Computed values

compound; symmetry; functional; remark; net moment [μB per atom]
YScOSe2; Pnma, no. 62; r2SCAN; -; 0.00
Zn7Be24SnTe32; P-43m, no. 215; r²SCANh; -; 0.00
VMoAl3Si; Pc; PBEsol; -; 0.00
LiHgGaS3; C222_1, no. 20; HSE06; -; 0.00
MgIn2SeS3; C2/m, no. 12; r²SCAN+rVV10; -; 0.00
Zn16PbGe15Sb31I; P1, no. 1; HSEsol; -; 0.00
TaTe4; P4/ncc; r2SCAN; -; 0.00
C54 TiGe2; Fddd; r2SCAN; -; 0.00
Tl2Ti2O5; C2/m, no. 12; r2SCAN; -; 0.00
K2Zn(N3)N; P4/mmm; r²SCAN+rVV10; -; 0.00
Rb2Ni9In2Sn5; P-3m1; r²SCAN+rVV10; the magnetic order is undecided; 0.04
Rb4InHfZr2SbO12; P3m1, no. 156; r2SCAN; -; 0.00